Compound & Functional & Remark & E$_{th}$ (thermochemical, 0 K) [eV] \\
\hline
dissociative electron attachment to gas-phase NI$_3$ giving NI$_2$⁻ (a weakly bound complex of fragments) + I & PBE0-D3(BJ)//ωB97X-D3(BJ) & not checked against measurements & -1.53 \\